formula; symmetry; system; functional; remark; result
EuNiSi₂(001) slab; Cmcm; d_slab = 6.0 Å; PBEsol; not the ground state; "density of states within about 0.2 eV of the Fermi level 1.607 states/eV per atom; spin polarisation near the Fermi level 61.62 %; largest spin moment on one atom 6.739 μB"
VW₂; I4/mmm; -; r²SCAN+rVV10+SOC; -; "density of states within about 0.2 eV of the Fermi level 0.445 states/eV per atom; mean Fermi velocity 6.529 10⁵ m/s"
Ni₄ZnAl(100) slab; C2/m; d_slab = 11.5 Å; LDA; -; density of states within about 0.2 eV of the Fermi level 0.927 states/eV per atom
YZnNiGe2; I-4m2; (100) surface, 6.0 Å film; PBEsol; doubtful; density of states within about 0.2 eV of the Fermi level 0.610 states/eV per atom
TaCo₂Al₅; I4/mmm; -; PBEsol; -; "density of states within about 0.2 eV of the Fermi level 0.210 states/eV per atom; shear modulus (Hill average) 109.2 GPa; Young's modulus (Hill average) 265.9 GPa; elastic constant C11 296.6 GPa; elastic constant C12 85.08 GPa; elastic constant C13 98.29 GPa"
CaCu₂As₂; P4/nmm; -; r2SCAN; -; density of states within about 0.2 eV of the Fermi level 0.277 states/eV per atom
Pd₄AgO₈(110) slab; C2/m; d_slab = 10.4 Å; AM05; -; density of states within about 0.2 eV of the Fermi level 0.622 states/eV per atom
SbSe; C2/m; isolated sheet, 3-layer slab; LDA; -; density of states within about 0.2 eV of the Fermi level 0.110 states/eV per atom
γ′-Ni3Al; Pm-3m; (311) surface, 5.3 Å film; PBEsol; -; "density of states within about 0.2 eV of the Fermi level 1.155 states/eV per atom; spin polarisation near the Fermi level -34.46 %; largest spin moment on one atom 0.464 μB"
TaTe₂Br₂; C2/m; -; PBEsol; -; "density of states within about 0.2 eV of the Fermi level 0.382 states/eV per atom; shear modulus (Hill average) 15.90 GPa; Young's modulus (Hill average) 40.67 GPa; Poisson's ratio (Hill average) 0.279; longitudinal speed of sound in a polycrystal 2.678 km/s; transverse speed of sound in a polycrystal 1.483 km/s"
Nb₂CrMn; Fm3̄m; -; MGGAC; -; "density of states within about 0.2 eV of the Fermi level 0.843 states/eV per atom; mean Fermi velocity 4.028 10⁵ m/s"
SrAgCu; -; thin film exposing the (112̄0) face, thickness ≈ 11 Å, Pd substituted for the outermost Ag; BLYP; doubtful; density of states within about 0.2 eV of the Fermi level 0.340 states/eV per atom
LaCoZn; P-62m; (10-10) surface, 12.1 Å film; r2SCAN; -; density of states within about 0.2 eV of the Fermi level 0.562 states/eV per atom
NpSi(001) slab; Cmcm; d_slab = 10.2 Å; r2SCAN; -; density of states within about 0.2 eV of the Fermi level 1.722 states/eV per atom
ZrNi₅B₂(100) slab; Immm; d_slab = 6.7 Å; HSE03; -; density of states within about 0.2 eV of the Fermi level 0.406 states/eV per atom
Pt₂NiZn(100) slab; I4/mmm; d_slab = 5.8 Å; TM; -; "density of states within about 0.2 eV of the Fermi level 0.936 states/eV per atom; spin polarisation near the Fermi level -39.17 %; largest spin moment on one atom 0.812 μB"
Ir₂Co₃Ag(112̄0) slab; P3m1; d_slab = 5.3 Å; r2SCAN; -; "density of states within about 0.2 eV of the Fermi level 0.809 states/eV per atom; spin polarisation near the Fermi level -48.80 %; largest spin moment on one atom 2.183 μB"
Mg₃Pt₂PdGa₃(101̄0) slab; P6̄2m; d_slab = 6.0 Å; HSE06; doubtful; density of states within about 0.2 eV of the Fermi level 0.484 states/eV per atom
BaCuSnSb(100) slab; Cmcm; d_slab = 11.8 Å; HSE06; -; density of states within about 0.2 eV of the Fermi level 0.432 states/eV per atom
Ba₃Zn₄Ge₂(010) slab; C2/m; d_slab = 8.8 Å; PBEsol; -; density of states within about 0.2 eV of the Fermi level 0.675 states/eV per atom
BaFeN₃; C2/m; -; PBEsol; -; "density of states within about 0.2 eV of the Fermi level 0.294 states/eV per atom; spin polarisation near the Fermi level -43.52 %; shear modulus (Hill average) 12.29 GPa; Young's modulus (Hill average) 34.09 GPa; largest spin moment on one atom 0.213 μB; Poisson's ratio (Hill average) 0.386"
CuInSn(100) slab; P4/nmm; d_slab = 4.5 Å; LDA; doubtful; density of states within about 0.2 eV of the Fermi level 0.385 states/eV per atom
CaZn₂GaSi(100) slab; I4̄m2; d_slab = 6.0 Å; HSEsol; doubtful; density of states within about 0.2 eV of the Fermi level 0.305 states/eV per atom
Li (lithium metal); -; thin film exposing the (0001) face, thickness: approx. 15 Å; r2SCAN; -; density of states within about 0.2 eV of the Fermi level 0.481 states/eV per atom
Mg2Zn3Ga4; Fmmm; (110) surface, 8.8 Å film; HSE06; doubtful: the cells may differ in a second way, such as a distortion that only some of them made, so their differences needn't come from the stated change; density of states within about 0.2 eV of the Fermi level 0.266 states/eV per atom
half-Heusler MgPdSb(110) slab; -; d_slab = 6.6 Å; HISS; -; density of states within about 0.2 eV of the Fermi level 0.593 states/eV per atom
YPtAg; Cmcm; (010) surface, 4.8 Å film; BEEF-vdW; -; density of states within about 0.2 eV of the Fermi level 0.501 states/eV per atom
Zr8CN2; C2/m; (010) surface, 7.7 Å film; PBEsol; -; density of states within about 0.2 eV of the Fermi level 0.902 states/eV per atom
YPdGa2; Cmcm; (010) surface, 10.0 Å film; r2SCAN; -; density of states within about 0.2 eV of the Fermi level 0.452 states/eV per atom
Ca3Ga2Ge4; C2/m; -; HISS; -; density of states within about 0.2 eV of the Fermi level 0.054 states/eV per atom
AuAsTe₄; C2/m; -; r2SCAN; -; density of states within about 0.2 eV of the Fermi level 0.478 states/eV per atom
Y₅Pd₄In(101) slab; P4/mmm; d_slab = 6.9 Å; PBEsol; -; density of states within about 0.2 eV of the Fermi level 0.731 states/eV per atom